H-terminated 4H-SiC(0001) (one H per surface Si atom), gain peak (mostly the symmetric C-H stretch of CH3 bonded to N) in the infrared difference spectrum (after less before, reacting groups only, field normal to the surface, 20 cm-1 line width) of the step Si-H* + Hf(NMe2)4 → Si-Hf(NMe2)3* + HNMe2, slab model with a cell area of 1.0 nm² by r2SCAN+rVV10 (remark: not checked against measurements; the product may have lower forms) => increase in IIR per cell, reported as one line of the same peak amplitude 42 km/mol
Ga-Zn-O in the amorphous phase (Ga:Zn at. ratio 1:1), Ga atom (bonded to 4 O; 3.59 Å from the defect) at interstitial H (charge -1; as a hydroxyl; nearest metals Ga at 2.5 Å, Zn at 2.6 Å, Zn at 2.7 Å, Ga at 2.7 Å and Ga at 3.6 Å) by DFT-r2SCAN (remark: not checked against measurements; a learned potential made the glass; metals trap two of the electrons; includes a lasting rearrangement of the glass; without the cell's charged background, about 0.2 eV higher per unit of positive charge; with the core hole its sign may differ) => Ga 1s binding energy shift in the initial-state approximation, relative to the Ga mean in the pristine film 0.02 eV, initial-state Ga 1s core-level binding energy shift relative to the same atom in the defect-free structure 0.13 eV
LaF3 (0001) surface, reaction La(SCH3)2* + F* + CH3SH(g) → La(SCH3)3* + HF(g) at a top La atom (originally bonded to 9 F), in-plane supercell area: 1.33 nm2 by HSE06-D3(BJ)//r2SCAN+rVV10 (remark: not checked against measurements) => reaction energy for uptake of the ligand 0.54 eV
a shorted capacitor of polar (Pca21) Hf0.5Zr0.5O2 (111) between Pt(111) electrodes, 6 cation planes thick, ordered alloy, fcc Pt strained to fit the film, abrupt single-domain model, polarization counted from cubic fluorite, with Al in place of all the outermost cations and 1/2 O removed for each outermost cation at its top interface, polarized toward the top interface, at the interface that the polarization points toward by r2SCAN+rVV10 (remark: not checked against measurements; an electrode reconstructed; the film reconstructed here) => number of contacts per unit area between film O and electrode Pt atoms 4.4 per nm², minimum d(O–Pt) across the interface (film O, electrode Pt) 2.00 Å, average contact length d_avg from oxygen in the film to platinum in the electrode 2.09 Å, number of contacts per unit area between film Al and electrode Pt atoms 17.7 per nm², minimum d(Al–Pt) across the interface (film Al, electrode Pt) 2.44 Å, average contact length d_avg from aluminum in the film to platinum in the electrode 2.86 Å
the reaction (CH3)3CNH2* → (CH3)3CNH* + H* on Mo(110) precovered with 10.7 CO per nm², 1.12 nm² cell by harmonic transition-state theory on optB88-vdW//rev-vdW-DF2 (remark: the same calculation in rev-vdW-DF2 missed its lab check on clean surfaces' barriers; may be too fast, as any rise to the separated fragments isn't counted) => log10 of the forward rate constant in s⁻¹ at 200 °C -4.1, log10 of the forward rate constant in s⁻¹ at 300 °C -1.5, log10 of the forward rate constant in s⁻¹ at 400 °C 0.3, log10 of the reactive sticking probability at 300 °C, assuming no blocking by the layer -13.2
cubic yttrium oxide (space group Ia-3), Zn atom occupying an Y lattice site (Zn(Y)), charge -2, spin 1/2, on the Y site with 6 O at a mean 2.28 Å, about C1 symmetry, nucleus: Y with 6 O at 2.29 to 2.32 Å, 3.12 Å from the atom with the most spin by DFT-HSE06 (remark: this charge is never the stable one) => spin density integrated over the atom's Voronoi cell 0.090 electrons, PAW-sphere s spin population of the atom 0.006 electrons, integrated p spin density inside the atomic PAW sphere 0.013 electrons, d-orbital spin population in the atom's PAW sphere 0.055 electrons, f-orbital spin population in the atom's PAW sphere 0.003 electrons
pristine (110) surface of rutile TiO2, ordered monolayer of the carboxylic acid C12H22O2 (R-COOH → RCOO* + H*, R = undec-10-enyl, H* on a surface anion), areal density 2.61 nm⁻², 1-molecule supercell by r2SCAN+rVV10 on rev-vdW-DF2 geometries (remark: not checked against measurements; sensitive to the slab's thickness) => energy change per molecule on reaction of the gas with the uncoated surface (negative if energy is released) -2.72 eV
aminated monoclinic HfO2(001), with 3.8 bridging NH2 and 3.8 bridging OH per nm², then modified (added HF: 5.7 per nm²), recoil ejection of NH3 from the surface, 1.06 nm² cell at 0 K, NH3 (no covalent bonds to the surface, N 0.73 Å under the highest atom) kicked as a whole along the outward normal by PBEsol on r2SCAN geometries (remark: not checked against measurements) => unrelaxed binding energy of NH3 (cost of removal as a neutral unit, all atoms fixed) 0.75 eV
Ga-Zn-O in the amorphous phase (Ga:Zn at. ratio 2:1), Ga atom (with a share of the trapped electrons; neighbours O at 1.88, 1.93 and 1.98 Å; H at 2.05 Å; nearest metal Ga at 2.42 Å; 1.47 Å from the defect) at an O vacancy holding one H (charge -1; as H on metal; the missing O was bonded to 3 Ga; nearest metals Ga at 1.5 Å, Ga at 1.7 Å, Ga at 2.1 Å, Zn at 3.6 Å and Ga at 3.6 Å) by LAK on r2SCAN geometries (remark: such values missed their lab check; a learned potential made the glass; metals trap two of the electrons) => ⁷¹Ga quadrupolar coupling constant C_Q -25.7 MHz, quadrupolar asymmetry parameter ηQ 0.53
interstitial O at the Σ9 (221)[1-10] symmetric tilt grain boundary in fluorite CoSi2, solute coverage of one atom per 1.27 nm² by DFT-r2SCAN (remark: not checked against measurements) => solute-induced change in the work of separation per solute atom in the Rice-Wang model, solute staying where cleavage leaves it (negative = embrittling) -1.39 eV, ΔW_sep (solute at its as-cleaved surface site) -0.18 J/m^2, free surface segregation energy of an interstitial solute relative to bulk CoSi2, solute left in place on cleaving (< 0 when bound) -2.57 eV
α-quartz SiO2 (space group P3221), C on O's site next to interstitial Li, net spin 1 μB at charge +2 and 2 μB at charge +1, in a metastable form at charge +2 by DFT-HSE06 (remark: one charge is never the lowest (negative U); it has rearranged away from the named sites; the pair isn't bound at some charges; such energies were too low in their lab check) => vertical emission energy for radiative electron capture at charge state +2 5.93 eV, E_opt (vertical), hole photoionization to the valence band from charge +2 1.89 eV
one B atom on free-standing pristine monolayer 1H-WSe2 by RPBE-D3(0) on r2SCAN+rVV10 geometries (remark: r2SCAN+rVV10 missed the one such barrier measured; bonds of the sheet break open; a lower site may be missing; the top is no saddle, but the path's highest minimum; a trap on the path costs more to leave; only between two bound sites, not for getting free; partly strain, at r2SCAN+rVV10's lattice constant) => energy barrier for passing through the sheet from the landing site 0.00 eV